Compound  Case  Functional  Remark  Result
CH3C(O)2CHC(CH3)O* → acac* + O* on the Rh(211) surface  acac: acetylacetonate  harmonic transition-state theory on RPBE//rev-vdW-DF2  -  log10 of the forward rate coefficient in s⁻¹ at 200 °C 11.6; log10 of the forward rate coefficient in s⁻¹ at 300 °C 11.9; log10 of the forward rate coefficient in s⁻¹ at 400 °C 12.1; log10(k_rev/s⁻¹) at 300 °C, per site at unit coverages -3.8
clean TiN(100) versus NH2/NH-terminated amorphous Si3N4 (4.3 and 4.3 nm⁻², respectively)  initial uptake of (2,4-dimethylpentadienyl)(ethylcyclopentadienyl)ruthenium after the inhibitor aniline (100 Pa; a full layer wherever it stays), under 10 Pa of precursor  transition-state theory on r2SCAN+rVV10 (no better than guessing on published processes)  this method missed its lab check on sticking probabilities; first steps on ideal surfaces, not a film's selectivity; one patch of a glass that a learned potential made; the limits are for a further step that takes 1 s or no time; the slab has a lower form; this approach missed its lab check on selectivity; uptake on Si3N4 may be too low; uptake on TiN(100) is rough  lower-bound log₁₀ uptake-rate ratio, TiN(100)/Si3N4, at 150 °C -55.0; upper estimate of the log10 relative uptake rate, TiN (100) versus Si3N4, at 150 °C -47.3
wz-AlN:Zn,Hf with 4.17% Zn and 4.17% Hf as percentages of all cation sites  zero stress, one Al44Zn2Hf2N48 special quasirandom structure (SQS)  r2SCAN+rVV10  -  mass density 3.830 g/cm3; effective polar optical phonon frequency in the plane normal to c 658 1/cm; effective polar optical phonon frequency parallel to the c axis 592 1/cm
gas-phase reaction CH3CH2OH + Si(OH)(OSiH3)3 → H2O + Si(OSiH3)3(OCH2CH3)  second reactant: a molecular model of a lone silanol; surface modeled: silica  transition-state theory with Eckart tunneling on PBE0-D3(BJ)//ωB97X-D3(BJ)  not checked against measurements  log10 of the high-pressure-limit rate constant (cm³ molecule⁻¹ s⁻¹) at 100 °C -27.1; log10 of the high-pressure-limit rate constant (cm³ molecule⁻¹ s⁻¹) at 200 °C -25.1; log10 of the high-pressure-limit rate constant (cm³ molecule⁻¹ s⁻¹) at 300 °C -23.6; log10 of the high-pressure-limit rate constant (cm³ molecule⁻¹ s⁻¹) at 400 °C -22.6
interstitial H in amorphous InGaZnO4  mean over 13 sites with 1 In + 1 Zn around the site, Fermi level at the conduction band minimum, against ½H2  HSE06 hybrid DFT  a learned potential made the glass; not checked against measurements  formation energy E_f of the -1 charge state (-1 state restricted to the hydride) 1.00 eV
oxygen vacancy near the a-Al2O3/a-InGa3Zn2O8 interface  layer: amorphous Al2O3, distance from interface 1: 1.2 Å, bonded atoms: 2 Al + 1 Ga, Fermi level: VBM of a-InGa3Zn2O8, reference: O2 molecules  r2SCAN meta-GGA  one site in one model; includes a wider rearrangement of the stack; not converged with the cell's size; not checked against measurements  defect formation energy in charge state +1 3.60 eV
IrO2Br2 → IrOBr2 + O (gas phase)  -  r2SCAN-D4//ωB97X-D3(BJ)  not checked against measurements  bond dissociation energy (BDE) at 0 K 3.73 eV
polar orthorhombic (Pca21) HfO2 with Gd on 3.12% of the cation sites and Nb on 3.12% of the cation sites  stress-free, one quasi-random Hf30GdNbO64 cell, single domain, axis 1 the long one and 3 along the polarization as counted from fluorite  r2SCAN meta-GGA  not checked against measurements  piezoelectric coefficient d33 -1.6 pm/V; piezoelectric coefficient d31 -4.3 pm/V; piezoelectric coefficient d32 -1.7 pm/V; piezoelectric coefficient d15 -3.5 pm/V; piezoelectric coefficient d24 7.1 pm/V; effective d33,f of a film clamped by its substrate, along c -3.35 pm/V
Co(cyclo[CCHCHCHCH])(CO)2 adsorbed on Si-terminated CoSi2(111)  -  optB88-vdW//rev-vdW-DF2  the same calculation in rev-vdW-DF2 missed its lab check; some starts fell apart, so it may be short-lived  ΔE_f [Co(s), CH4(g), H2O(g), H2(g) reference] 8.55 eV
solid Ir(C15H27Si)(C6H10) (C15H27Si has SMILES Cc1c(C)c([Si](C)(C)C(C)(C)C)[c-](C)c1C, C6H10 has SMILES C=C(C)C(=C)C)  P-1 molecular solid, 2 f.u. in each primitive cell, hypothetical packing borrowed from the analogous rhodium compound  PBE0-D4//rev-vdW-DF2  the same calculation in rev-vdW-DF2 missed its lab check on differences between like compounds  sublimation energy excluding zero-point and thermal contributions 107.8 kJ mol⁻¹; enthalpy of sublimation at 298 K, estimated as the static sublimation energy minus 2RT 102.9 kJ mol⁻¹; D4 term of the sublimation energy excluding zero-point and thermal effects 127.4 kJ mol⁻¹
baddeleyite-type hafnium(IV) oxide  N-on-O substitution, 3-coordinate O site, mean O–Hf bond length 2.08 Å, spin-only moments 1 μB (charge +2) and 0 μB (charge +1), charge +1 in a higher-lying local minimum  r2SCAN meta-GGA  it has rearranged away from the named sites; one charge is never the lowest (negative U); from an extrapolated curve; such values missed their lab check  Franck–Condon relaxation energy in charge state +2 after a vertical transition from charge state +1 1.56 eV; Huang–Rhys factor on the q = +2 potential energy surface, starting from the q = +1 structure 62
reaction SiF* + H* → HF* + Si* on Si-terminated hexagonal MoSi2(10-11)  -  rev-vdW-DF2  not checked against measurements  reaction energy for separately adsorbed reactants and products 1.53 eV